Computed values

[LDA (VWN)] trigonal lithium nickel oxide Li2NiO2 [P-3m1], (0001) surface, 14.8 Å slab: largest spin moment on one atom = 1.510 μB
[HSE12] rhombohedral scandium iron tin oxide ScFe2SnO6 [R3]: largest spin moment on one atom = 4.174 μB
[TASK] triclinic H2CuSeO5 [P-1]: largest spin moment on one atom = 0.717 μB
[DD-r2SCANH] BaPb2C2O6F2 [R-3m], In substituting for Pb, 1 in 8 (remark: doubtful: the result may have an error that comes from the set-up or the analysis): largest spin moment on one atom = 0.195 μB